Calculated properties

1. CsPSSe2 (Immm): r²SCAN energy of formation -0.74 eV/atom
2. Pt₂HfMgSb₂ (I4̄2d, #122): r²SCAN energy of formation -0.96 eV/atom